Simulation summary

trigonal Ga2AlP2Sb [P3m1, no. 156], fixed Ga2AlAs2Sb cell | SevenNet-0 (machine-learned potential) | bulk elastic modulus 33 GPa